Computed values

- clean Co(0001), ordered monolayer of the carboxylic acid C3H6O2 (R-COOH → RCOO* + ½ H2, R = ethyl), 4.76 molecules per nm², 1 per cell: BEEF-vdW on rev-vdW-DF2 geometries (remark: this kind of calculation missed its lab check; such changes were mostly too negative) work-function modification Δϕ due to the coating -1.40 eV
- anatase-type TiO2 with a clean exposed (101) plane, ordered monolayer of the carboxylic acid C13H26O2 (R-COOH → RCOO* + H*, R = dodecyl, H* on a surface anion), 2.58 molecules per nm², 1 per cell: optB88-vdW on rev-vdW-DF2 geometries (remark: this kind of calculation missed its lab check; such changes were mostly too negative) Φ_coated − Φ_uncoated (step in E_vac at zero band bending) -1.13 eV
- clean Cu(111), ordered monolayer of the carboxylic acid C12H25NO2 (R-COOH → RCOO* + ½ H2, R = 11-aminoundecyl), 5.21 molecules per nm², 2 per cell: rev-vdW-DF2 (remark: this kind of calculation missed its lab check; such changes were mostly too negative) work-function modification Δϕ due to the coating -0.66 eV
- clean α-Al2O3(0001) surface, ordered monolayer of the carboxylic acid C7H6O2 (R-COOH → RCOO* + H*, R = phenyl, H* on a surface anion), 2.56 molecules per nm², 1 per cell: r²SCAN+rVV10 on rev-vdW-DF2 geometries (remark: this kind of calculation missed its lab check; such changes were mostly too negative) Φ_coated − Φ_uncoated (step in E_vac at zero band bending) -0.28 eV
- bare Ru(0001), ordered monolayer of the phosphonic acid C11H25O3P (R-PO(OH)2 → RPO3H* + ½ H2, R = undecyl), 3.97 molecules per nm², 1 per cell: BEEF-vdW on rev-vdW-DF2 geometries (remark: this kind of calculation missed its lab check; such changes were mostly too negative) work-function modification Δϕ due to the coating -2.30 eV
- clean W(110), ordered monolayer of the thiol C12H23F3S (R-SH → RS* + ½ H2, R = 12,12,12-trifluorododecyl), 3.54 molecules per nm², 1 per cell: rev-vdW-DF2 (remark: this kind of calculation missed its lab check; such changes were mostly too negative) work-function modification Δϕ due to the coating -1.54 eV
- clean Mo(110), ordered monolayer of the phosphonic acid C8H19O3P (R-PO(OH)2 → RPO3H* + ½ H2, R = octyl), 4.77 molecules per nm², 1 per cell: optB88-vdW on rev-vdW-DF2 geometries (remark: this kind of calculation missed its lab check; such changes were mostly too negative; noisy by about 0.05 eV) work-function modification Δϕ due to the coating -2.73 eV
- clean monoclinic HfO2(001), ordered monolayer of the phosphonic acid C11H25O3P (R-PO(OH)2 → RPO3H* + H*, R = undecyl, H* on a surface anion), 3.79 molecules per nm², 1 per cell: r²SCAN+rVV10 on rev-vdW-DF2 geometries (remark: this kind of calculation missed its lab check; such changes were mostly too negative; includes a rearrangement of the surface) Φ_coated − Φ_uncoated (step in E_vac at zero band bending) -1.49 eV